First-principles data

Calculations on C diffusion along the coincidence interface of Mo(110) with two sheets of graphene (matched at 16:22 surface cells, rotated by 6.2°, graphene strained by -0.1% and -2.6%) with RPBE+D4 (remark: the same calculation in r2SCAN missed its lab check; an idealized interface; its electronic state is unsure; its dispersion energy is unsure) yield a relative energy of substitutional C, referenced to the most stable C state there of 1.15 eV.